Relaxed structures from a DFT study of the reaction H2O(g) + H* → OH* + H2(g) (exchange with a surface group; the molecule's H atom bonds to the surface group's H atom, and the rest of the molecule stays on the surface) at a surface In atom on H-covered InN(0001)

They can include metastable forms and reference structures, such as a clean host or a free molecule. Learned potentials proposed many of the starting structures, and made any amorphous part.

A slab (B3F9H20In48N48O), relaxed in r2SCAN+rVV10 with the first 45 atoms held:
129
Lattice="12.2549 0 0 -6.1275 10.6131 0 0 0 27.5" pbc="T T F"
F 3.507 1.156 6
F 9.5 2.459 6
F -0.753 3.46 6
F -2.62 4.693 6
F 3.373 5.997 6
F 5.375 6.998 6
F 3.507 8.231 6
F -2.754 9.535 6
F -0.753 10.536 6
B 4.085 0 6.457
B -2.042 3.538 6.457
B 4.085 7.075 6.457
H 10.213 0 6.987
H 1.021 1.769 6.987
H 7.149 1.769 6.987
H 4.085 3.538 6.987
H 1.021 5.307 6.987
H 7.149 5.307 6.987
H -2.043 7.075 6.987
H -5.106 8.844 6.987
H 1.021 8.844 6.987
N 4.085 0 7.997
N 10.213 0 7.997
N 1.021 1.769 7.997
N 7.149 1.769 7.997
N -2.042 3.538 7.997
N 4.085 3.538 7.997
N 1.021 5.307 7.997
N 7.149 5.307 7.997
N -2.043 7.075 7.997
N 4.085 7.075 7.997
N -5.106 8.844 7.997
N 1.021 8.844 7.997
In 2.042 0 8.685
In 8.17 0 8.685
In -1.021 1.769 8.685
In 5.106 1.769 8.685
In 2.042 3.538 8.685
In 8.17 3.538 8.685
In -1.021 5.307 8.685
In 5.106 5.307 8.685
In -4.085 7.075 8.685
In 2.042 7.075 8.685
In -1.021 8.844 8.685
In 5.106 8.844 8.685
N 8.172 0.001 10.827
N 5.108 1.771 10.847
N 11.234 1.765 10.848
N 2.043 3.538 10.826
N 8.167 3.536 10.847
N -1.022 5.309 10.847
N 5.11 5.302 10.843
N -4.085 7.078 10.826
N 2.037 7.076 10.843
N -1.02 8.842 10.848
N 5.11 8.851 10.841
N -4.088 10.611 10.849
In 1.022 1.77 11.544
In 7.15 1.766 11.548
In 4.083 3.539 11.547
In 1.022 5.306 11.545
In 7.151 5.31 11.546
In -2.046 7.077 11.548
In 4.086 7.079 11.542
In 1.023 8.847 11.548
In 4.085 0 11.559
In -2.043 3.537 11.557
In 7.146 8.842 11.553
In 4.084 10.61 11.554
N 4.085 0 13.749
N 1.026 1.777 13.691
N 7.153 1.759 13.698
N -2.042 3.536 13.745
N 4.075 3.542 13.694
N 1.028 5.299 13.69
N 7.158 5.32 13.69
N -2.053 7.078 13.697
N 4.088 7.081 13.708
N 7.145 8.832 13.7
N 1.03 8.855 13.693
N 4.076 10.605 13.701
In 11.251 1.734 14.392
In 5.121 1.803 14.395
In 2.041 3.539 14.44
In 8.133 3.541 14.392
In -1.002 5.336 14.389
In 5.119 5.299 14.388
In 2.029 7.077 14.39
In -0.998 8.814 14.396
In 5.112 8.855 14.423
In -4.124 10.609 14.392
In 8.171 0 14.454
In -4.085 7.077 14.454
N 5.131 5.286 16.533
N 2.012 7.074 16.534
N 8.168 0.003 16.579
N -1 1.731 16.565
N 5.119 1.803 16.577
N 2.039 3.535 16.567
N 8.132 3.535 16.565
N -1.005 5.337 16.565
N -4.08 7.077 16.578
N -0.999 8.813 16.573
N 5.116 8.862 16.584
N -4.128 10.612 16.562
In 10.212 3.532 16.887
In -2.05 10.61 16.89
In 4.079 7.064 17.035
In 4.069 3.557 17.347
In 7.163 1.749 17.408
In 1.033 1.786 17.4
In 1.035 5.299 17.363
In 7.151 5.327 17.384
In -2.067 7.074 17.407
In 7.152 8.823 17.409
In 1.044 8.85 17.379
In 4.066 10.606 17.407
H 10.218 0.024 19.139
H 1.036 1.776 19.132
H 7.114 1.794 19.139
H 4.1 3.757 19.094
H 7.076 5.291 19.117
H 1.088 5.38 19.107
H -1.998 7.062 19.137
H 1.112 8.736 19.116
H -5.078 8.875 19.139
O 3.858 6.619 19.276
H 4.074 5.681 19.439
H 2.943 6.726 19.581

A slab (B3F9H20In48N48O), relaxed in r2SCAN+rVV10 with the first 45 atoms held:
129
Lattice="12.2549 0 0 -6.1275 10.6131 0 0 0 27.5" pbc="T T F"
F 3.507 1.156 6
F 9.5 2.459 6
F -0.753 3.46 6
F -2.62 4.693 6
F 3.373 5.997 6
F 5.375 6.998 6
F 3.507 8.231 6
F -2.754 9.535 6
F -0.753 10.536 6
B 4.085 0 6.457
B -2.042 3.538 6.457
B 4.085 7.075 6.457
H 10.213 0 6.987
H 1.021 1.769 6.987
H 7.149 1.769 6.987
H 4.085 3.538 6.987
H 1.021 5.307 6.987
H 7.149 5.307 6.987
H -2.043 7.075 6.987
H -5.106 8.844 6.987
H 1.021 8.844 6.987
N 4.085 0 7.997
N 10.213 0 7.997
N 1.021 1.769 7.997
N 7.149 1.769 7.997
N -2.042 3.538 7.997
N 4.085 3.538 7.997
N 1.021 5.307 7.997
N 7.149 5.307 7.997
N -2.043 7.075 7.997
N 4.085 7.075 7.997
N -5.106 8.844 7.997
N 1.021 8.844 7.997
In 2.042 0 8.685
In 8.17 0 8.685
In -1.021 1.769 8.685
In 5.106 1.769 8.685
In 2.042 3.538 8.685
In 8.17 3.538 8.685
In -1.021 5.307 8.685
In 5.106 5.307 8.685
In -4.085 7.075 8.685
In 2.042 7.075 8.685
In -1.021 8.844 8.685
In 5.106 8.844 8.685
N 11.232 1.761 10.848
N 2.044 3.541 10.831
N 8.169 3.536 10.847
N -1.019 5.309 10.848
N 5.109 5.301 10.844
N -4.087 7.081 10.825
N 2.033 7.078 10.836
N -1.015 8.84 10.848
N 5.109 8.854 10.836
N -4.092 10.607 10.849
N 2.046 10.609 10.828
N 5.105 1.773 10.854
In 1.02 1.769 11.537
In 7.155 1.762 11.541
In 1.024 5.315 11.55
In 7.152 5.311 11.541
In -2.047 7.076 11.544
In 4.081 7.084 11.529
In -2.046 10.607 11.55
In -2.039 3.536 11.557
In 4.083 3.543 11.56
In 1.028 8.844 11.559
In 7.138 8.839 11.561
In 4.084 10.605 11.563
N 1.021 1.774 13.685
N 7.162 1.754 13.691
N -2.036 3.536 13.744
N 4.076 3.551 13.723
N 1.032 5.32 13.696
N 7.162 5.323 13.684
N -2.056 7.077 13.691
N 4.077 7.094 13.679
N 1.041 8.847 13.705
N 7.129 8.828 13.708
N -2.049 10.6 13.74
N 4.077 10.595 13.711
In 11.246 1.726 14.393
In 5.127 1.78 14.351
In 2.013 3.543 14.414
In 8.136 3.543 14.38
In -1 5.342 14.389
In 5.121 5.35 14.372
In 2.057 7.08 14.447
In -0.991 8.805 14.389
In -4.133 10.604 14.386
In -4.084 7.081 14.452
In 5.095 8.834 14.463
In 2.047 10.608 14.463
N 5.14 5.337 16.509
N 1.993 -0.001 16.556
N 8.166 0.01 16.594
N -0.99 1.732 16.565
N 5.125 1.773 16.555
N 2.017 3.542 16.566
N 8.144 3.531 16.553
N -1 5.343 16.561
N -4.083 7.078 16.58
N 2.039 7.081 16.577
N -1.001 8.803 16.56
N 5.095 8.839 16.602
In -2.029 3.535 16.879
In -2.061 10.584 16.878
In 4.084 3.576 17.025
In 1.032 1.778 17.41
In 7.175 1.751 17.391
In 1.034 5.332 17.398
In 7.155 5.326 17.357
In -2.067 7.074 17.406
In 4.078 7.073 17.353
In 1.042 8.844 17.401
In 7.129 8.821 17.404
In 4.077 10.596 17.409
H 10.203 0.088 19.139
H 1.076 1.776 19.14
H 6.958 1.949 19.112
H 1.039 5.242 19.13
H 7.075 5.183 19.096
H 4.09 6.753 19.084
H -2.014 7.056 19.136
H -5.052 8.876 19.134
H 0.968 8.878 19.133
O 4.351 3.864 19.287
H 4.241 4.816 19.473
H 5.257 3.655 19.564
